Calculated properties

Calculations on lithium platinate (C2/m, No. 12) (at 15 gigapascals) with GGA-PBEsol (remark: without LO-TO splitting) yield a highest zone-center phonon of 644 cm-1.

With rev-vdW-DF2, we obtain for V2InN (P6_3/mmc, No. 194) (constrained to the Ti2InN lattice) a density of states within about 0.2 eV of the Fermi level of 0.968 states/eV per atom.

With PET-OMat-S (machine-learned potential), we obtain for W2CuNi (P4/mmm, No. 123) a volume of 14 Å³/atom.

Calculations on MgZn4S4Te (P1, No. 1) with SevenNet-l3i5 (machine-learned potential) yield a volume of 23 Å³/atom.